Computed values

| compound | case | theory | remark | smallest-magnitude principal value of the ⁶⁹Ga hyperfine tensor [MHz] | ⁶⁹Ga principal hyperfine coupling constant (second largest in magnitude) [MHz] | largest-magnitude principal value of the ⁶⁹Ga hyperfine tensor [MHz] |
|---|---|---|---|---|---|---|
| hexagonal gallium(III) nitride | Ni substitutional on Ga, charge 0, spin 3/2, about C3v symmetry, nucleus: Ga with 4 N at 1.94 to 1.96 Å, 3.17 Å from the atom with the most spin, mean of 3 alike, the lower in isotropic coupling's size of 2 such | DFT-HSE06 | the isotropic part lacks core polarization | -1.26 | -3.26 | -4.28 |